Computed values

| formula | space group | theory | crystal density [g/cm3] | energy above the convex hull of competing phases [meV atom⁻¹] | cohesive energy [eV/atom] |
|---|---|---|---|---|---|
| orthorhombic SnCaTe<sub>2</sub> | Cmcm | r²SCAN+rVV10 | 5.32 | 68 | 3.69 |